Ta at the (11-23)[1-100] symmetric tilt grain boundary in hcp Ru, one solute atom per 0.83 nm²; r2SCAN meta-GGA (remark: this method missed its lab check); segregation energy from a substitutional site in bulk Ru (negative if bound) (most stable site): -0.85 eV